DFT results

Crystal & Space group & Case & Functional & Remark & Result \\
\hline
monoclinic indium gallium zinc oxide InGaZnO$_{4}$ & P2/m, No. 10 & nitrogen atom occupying an oxygen lattice site complexed with a silicon atom occupying a gallium lattice site (N$_\text{O}$–Si$_\text{Ga}$), Ga and Zn ordered in rows, charge 0, C1 symmetry, local vibrational mode: the 3rd highest of 4, mainly a stretch of O-Si & r2SCAN & - & fraction of the mode's kinetic energy on one O atom 1.69 Å from the defect Si atom 0.59; fractional contribution of the defect's silicon atom to the kinetic energy of the mode 0.17; fraction of the mode's kinetic energy on one O atom 1.68 Å from the defect Si atom 0.15; fractional contribution of the defect's nitrogen atom to the kinetic energy of the mode 0.03; fraction of the mode's kinetic energy on one O atom 1.66 Å from the defect Si atom 0.02 \\
methylated a-SiO$_{2}$ representing SiOCH, with surface densities of 2.8 nm⁻² for Si-CH$_{3}$ and 1.4 nm⁻² for OH & - & reaction phenol → OPh* + H* (by O-H scission, opening one of the surface's Si-O bonds), 1.45 nm² of surface per supercell & ωB97M-V//r²SCAN+rVV10 & r2SCAN+rVV10 missed its lab check on barriers; one patch of a glass that a learned potential made; the slab may have a lower form & activation energy from the adsorbed state 1.24 eV; E$_{TS}$ relative to the separated reactants 0.35 eV \\
rhombohedral calcium silicide CaSi$_{2}$ & R-3m, No. 166 & 0.2 at% Ca above stoichiometry & RPBE + transition-state theory with r²SCAN vibrations & the same calculation in r2SCAN missed its lab check on diffusion in compounds; a lower path may exist & local Arrhenius slope −k$_{B}$ ∂ln D/∂(1/T) at 300 °C for net-transport, non-tracer D of whole formula units along c 4.95 eV; log10[D$_{f}$.u. (cm² s⁻¹)] for net mass transport, not tracer diffusion, at 100 °C, ∥ c -62.7; log10[D$_{f}$.u. (cm² s⁻¹)] for net mass transport, not tracer diffusion, at 300 °C, ∥ c -40.2; log10[D$_{f}$.u. (cm² s⁻¹)] for net mass transport, not tracer diffusion, at 400 °C, ∥ c -33.5 \\
bare copper(111) & - & inhibitor layer of ethanethiol (bound by EtSH → C2H5S* + ½ H2), in-plane cell area 1.48 nm², areal density of 0.7 molecules/nm² & r²SCAN+rVV10 & - & fractional surface coverage by the molecules' van der Waals spheres 0.15; largest pinhole diameter 9.9 angstrom; mean vertical distance from the surface to the molecules' topmost atoms 4.2 angstrom \\
aqueous [Ga(HO2)2(H2O)4]⁺ & - & octahedral, singlet, ligand bound by 2 O, protonated at O ×2; ligand, in any protonation state: peroxide & B3LYP-D4/C-PCM with no outer waters & - & highest normal-mode frequency (harmonic) 3804 cm-1 \\
C14 ScOs$_{2}$ & - & - & RPBE & not checked against measurements & squared Drude plasma frequency (ħω_p)² along a 9.22 eV²; ħ²ω_p² (Drude, E ∥ c) 28.5 eV² \\
OH-covered β-Ga$_{2}$O$_{3}$(010) with 5.8 terminal OH nm⁻² and 5.8 bridging OH nm⁻² & - & band of the antisymmetric Ga-O stretch of OH bonded to two Ga (mixed with the skeletal bend at OH bonded to two Ga; Ga-O stretch of OH bonded to Ga; 8 modes per cell), computational cell 1.4 nm² in area & PBEsol & not checked against measurements; less sure, as it couples to atoms that were held & infrared band strength per cell for out-of-plane polarisation 14 km/mol \\
a-Si$_{3}$N$_{4}$ with 4.3 NH$_{2}$/nm² and 4.3 NH/nm² & - & (cyclopentadienyl)tris(dimethylamido)hafnium adsorbed on a full inhibitor layer of butanoic acid (bound by nPrCOOH + NH2* → C4H7O2* + NH3; 4.3 per nm²), 1.16 nm² of surface per supercell & ωB97M-V//r²SCAN+rVV10 & not checked against measurements; one patch of a glass that a learned potential made; the slab has a lower form & energy of molecular adsorption, with negative values meaning bound -1.02 eV \\
hexagonal Ru & P6$_{3}$/mmc, No. 194 & interstitial N-N pair, 96-site supercell, pair separation 3.54 Å, 1 common host neighbor, each N coordinated by 6 Ru & r2SCAN & - & change in total relaxation volume on association of the two defects 0.1 Å3; largest displacement among the host lattice atoms 0.15 angstrom; N Bader charge -1.09 e; shortest N-Ru interatomic distance 1.98 angstrom \\
amorphous In-Ga-Zn oxide (In:Ga:Zn = 2:1:1) & - & In atom (with a share of the trapped electrons; neighbours O at 2.19, 2.20, 2.23 and 2.25 Å; nearest metal In at 2.89 Å; 4.91 Å from the defect) at interstitial H (charge -1; as a hydroxyl; nearest metals Ga at 2.4 Å, Ga at 2.7 Å, In at 2.7 Å, Ga at 2.8 Å and Ga at 3.1 Å) & r2SCAN & a learned potential made the glass; the structure isn't a minimum in HSE06; it may ionize in a larger cell; metals trap two of the electrons, and in HSE06 such forms are almost never as stable as charge +1 & increase in s-electron count within the atomic sphere relative to the same atom without the defect 0.09 \\
neutral N atom interacting with a neutral Pb atom in vacuum & - & ΔE = E$_{pair}$ − ΣE_atom, lowest electronic state identified & scalar-relativistic LDA & not checked against measurements & V(r = 0.5 Å) 920.2 eV; V(r = 0.6 Å) 514.3 eV; V(r = 0.7 Å) 298.6 eV \\
amorphous ternary oxide containing indium and gallium in a mole ratio of 1 to 1 & - & Ga atom (bonded to 4 O; 3.16 Å from the defect) at interstitial H (charge +1; as a hydroxyl; nearest metals In at 2.6 Å, Ga at 2.8 Å, In at 2.8 Å, Ga at 3.0 Å and Ga at 3.0 Å) & r2SCAN & such values missed their lab check; a learned potential made the glass & ⁷¹Ga quadrupolar coupling constant C_Q 19.6 MHz; EFG asymmetry parameter η 0.64 \\
reaction Ni(iPr-amd)* → Ni* + iPr-amd* on Ni-terminated δ-Ni2Si(100) (axes b < a < c) & - & iPr-amd: N,N'-diisopropylacetamidinate & r²SCAN+rVV10//rev-vdW-DF2 & this method puts whole depositions too far uphill & reaction energy for separately adsorbed reactants and products 0.20 eV \\
Al-doped rutile TiO$_{2}$ with 1 Al replacing Ti and 1 interstitial H per 8 formula units & - & coherent epitaxial (101) film on RuO$_{2}$, most stable of the arrangements tested, P1 structure, in the ideal rutile frame & PBEsol & not checked against measurements; for one orientation of the dopants & cell parameter a 4.663 angstrom; unit cell parameter b 4.407 angstrom; cell parameter along the c axis 2.944 angstrom; V$_{cell}$/Z 30.25 Å3; maximum lattice angle deviation from 90° 0.8 degrees \\
gas-phase reaction CH3C(CH3)C(CH3)CH3 → CH3C(CH2)C(CH3)CH3 + H & - & - & PBE0-D3(BJ) & not checked against measurements & enthalpy of reaction at 298 K 340.9 kJ mol⁻¹; ΔS$_{rxn}$ (298 K, 1 bar) 122 J/(mol K) \\
H-passivated Ge(100)-2×1 with each dimer atom bonded to one H & - & reaction SiH3Me → SiH2Me* + H* (SiH3Me = methylsilane), cell footprint 1.28 nm², gas pressure set to 10 Pa & transition-state theory on optB88-vdW//r²SCAN+rVV10 & r2SCAN+rVV10 missed its lab check on sticking probabilities; with estimated vibrations & log10[k(250 °C)/s⁻¹] for the adsorbed precursor state reacting -2.5 \\
Al$_{0.67}$Sc$_{0.33}$N in the flat-layer P6_3/mmc-type hexagonal structure (planarity imposed), 8.33% of cation sites occupied by Ga & - & in-plane cell vectors of the wurtzite phase's (0001) plane scaled by 0% biaxial strain, one special quasi-random Al$_{28}$Sc$_{16}$Ga$_{4}$N$_{48}$ cell & PBEsol & not checked against measurements & unit-cell parameter a 3.271 angstrom; unit-cell edge c 4.502 angstrom \\
monoclinic HfO2 & P21/c & interstitial H next to interstitial N, net spin 1 μB at charge -1 and 0 μB at charge -2, in a metastable form at charge -2 & HISS & one charge is never the lowest (negative U); the same atoms are lower as another defect; the host also self-traps holes; such values missed their lab check & E$_{em}$ for hole capture at q = -2 (vertical, if radiative) 1.73 eV; optical ionization energy (vertical) for hole detrapping from charge -1 5.25 eV \\
gas-phase dissociative ionization e⁻ + MoCpCl(CO)2 → MoCl(CO)2⁺ + Cp + 2 e⁻ & - & - & PBE0-D3(BJ)//ωB97X-D3(BJ) & not checked against measurements; a ground state's spin is unsure & thermochemical reaction threshold ΔE(0 K) 11.83 eV \\
Si & - & substitutional aluminum dopant complexed with an interstitial oxygen atom (Al$_\text{Si}$–O$_\text{i}$), most stable geometry for each charge state & HSE06 & - & (+1/-1) charge transition level above the VBM 0.26 eV; pressure dependence of the (+1/-1) level above E$_{V}$, d(E$_{T}$ − E$_{V}$)/dP 24 meV/GPa; pressure coefficient of the energy separation from the (+1/-1) level up to the CBM -42 meV/GPa \\
atomic B surface species on the Al-terminated (100) face of RuAl & - & - & rev-vdW-DF2 & - & d$_{min}$(B–Al), adsorbate B to surface Al 2.16 angstrom; d$_{min}$(B–Ru), adsorbate B to surface Ru 2.34 angstrom \\
gaseous SeO(OH)2 & - & name: dihydroxooxoselenium & binary-encounter-Bethe (BEB) theory on Hartree-Fock orbitals with an ωB97M-V threshold & not checked against measurements & electron-impact ionization rate constant (Maxwellian EEDF, T$_{e}$ = 2 eV) 7.4e-17 m³/s; electron-impact ionization rate constant (Maxwellian EEDF, T$_{e}$ = 3 eV) 7.8e-16 m³/s; electron-impact ionization rate constant (Maxwellian EEDF, T$_{e}$ = 5 eV) 6.4e-15 m³/s; electron-impact ionization rate constant (Maxwellian EEDF, T$_{e}$ = 10 eV) 4.1e-14 m³/s \\
O-covered Ir(111) (0.25 ML, fcc sites, 2×2) & - & S atom (bonded to 2 H, and to Ir of the surface) of intact adsorbed H2S, θ = 0.98 nm⁻² & r²SCAN+rVV10 & - & bond length d(S-H) 1.36 angstrom; bond length between adsorbate S and surface Ir 2.33 angstrom; z − z(top heavy atom of the adsorbate-free surface) 1.2 angstrom \\
gas-phase dissociation RhCp(SMe2) → RhCp + Me2S & - & - & r²SCAN-D4//ωB97X-D3(BJ) & not checked against measurements; a ground state's spin is unsure & bond dissociation energy D_0 1.56 eV \\
hydroxylated α-Al2O3(0001), with 15.3 bridging OH per nm² & - & etch step *Al + *OH + HF(g) → *Al-F + H2O(g) (HF turning OH into H2O), 1.37 nm² cell & r²SCAN+rVV10 & not checked against measurements & E$_{ads}$ before reaction (negative = bound) -0.95 eV; ΔE$_{rxn}$ (separated reactants → separated products) -0.68 eV; lowest reaction energy found among the sites, separated reactants to separated products -0.74 eV; reaction energy with products still adsorbed, relative to the separated reactants -1.25 eV; reaction energy of the product desorption step 0.58 eV \\
4H-polytype SiC, (000-1) surface with bilayer steps, remaining dangling bonds terminated by H & - & reaction AlCl3(g) → AlCl2* + Cl* (dissociative adsorption; AlCl2 goes to the Si atom and Cl to the C atom) at an atom of a step's edge and a top atom bonded to it (bare Si and bare C), slab model with a 2.62 nm² lateral cell & transition-state theory on RPBE//r²SCAN+rVV10 & r2SCAN+rVV10 missed its lab check on barriers & lg(r/s⁻¹) per free surface site, gas → TS, 1 Torr, 1100 °C 0.0; lg(r/s⁻¹) per free surface site, gas → TS, 1 Torr, 1350 °C 0.4; lg(r/s⁻¹) per free surface site, gas → TS, 1 Torr, 1600 °C 0.8; log10 of the rate constant in s⁻¹ from the adsorbed state at 1100 °C 4.2; log10 of the rate constant in s⁻¹ from the adsorbed state at 1350 °C 5.7; log10 of the rate constant in s⁻¹ from the adsorbed state at 1600 °C 6.8 \\
amorphous indium gallium zinc oxide with an atomic ratio of In:Ga:Zn = 1:2:1 & - & O atom (bonded to 1 In, 1 Ga and 1 Zn; 2.72 Å from the defect) at an O vacancy holding two H (charge +2; as one H on metal and a hydroxyl; the missing O was bonded to 1 In, 2 Ga and 1 Zn; nearest metals Zn at 1.8 Å, In at 2.0 Å, Ga at 2.4 Å, Ga at 2.8 Å and Ga at 3.2 Å) & r2SCAN & not checked against measurements; a learned potential made the glass; includes a lasting rearrangement of the glass; without the cell's charged background, about 0.2 eV higher per unit of positive charge; with the core hole its sign may differ & initial-state oxygen 1s core-electron binding energy minus its mean value in the film without defects -0.14 eV; initial-state O 1s core-level shift (CLS) from the same atom's binding energy in the pristine structure 0.15 eV \\
an O vacancy holding two H in amorphous In-Ga-Zn oxide (In:Ga:Zn = 3:2:1) & - & mean over sites & HSE06 (relaxed in HSE06) & a learned potential made the glass; not checked against measurements & reaction energy per H for filling the vacancy from H$_{2}$ gas (negative = favorable), charge state 0 when empty and 0 when filled, Fermi level at the CBM 0.15 eV; reaction energy per H for filling the vacancy from H$_{2}$ gas (negative = favorable), charge state +2 when empty and 0 when filled, Fermi level at the CBM 0.18 eV \\
a Si dangling bond (backed by two N and one O) near the interface of Si4O5N2 on Si(001) & - & 4.1 Å into the amorphous Si4O5N2 from interface 1, total charge 0, reaction: Si-H + HF → Si-F + H2 & HSE06 & one path at one site in one model; an end point may not be fully relaxed; more than one step, with one saddle converged; not checked against measurements & barrier for the forward reaction 1.12 eV \\
D024 HfPd3 & P63/mmc & r2SCAN structure & PBEsol + Boltzmann transport with a constant relaxation time & the same calculation in r2SCAN missed its lab check on Hall coefficients for a constant mean free path; a component's sign depends on the scattering that is assumed & low-field Hall coefficient R$_{0}$ for H ∥ a at T = 295 K 11.4 ×10⁻¹⁰ m³/C; low-field ordinary Hall coefficient R$_{H}$ at 295 K for B ∥ c 33.7 ×10⁻¹⁰ m³/C; ordinary ⟨R$_{H}$⟩ (295 K, B → 0, orientation average) 18.8 ×10⁻¹⁰ m³/C \\
AbA BcB AbA polytype of 3-layer MoSe$_{2}$ & - & sites labeled bottom to top, uppercase for anions, external vertical field D/ε0, upward taken as positive, frozen geometry, potential in the vacuum above minus that below, external linear potential removed & r²SCAN+rVV10 & not checked against measurements & dipole potential step at E$_{ext}$ = 2 V/nm 3343.6 mV \\
neutral Rb atom interacting with a neutral W atom in vacuum & - & lowest-energy electronic solution found, head-on encounter, energy as E$_{CM}$ & scalar-relativistic ωB97M-V & not checked against measurements; lacks spin-orbit coupling, which matters here & classical turning point at 1 eV 2.257 angstrom; classical turning point at 3 eV 2.054 angstrom; classical turning point at 10 eV 1.766 angstrom; classical turning point at 30 eV 1.490 angstrom; classical turning point at 100 eV 1.191 angstrom \\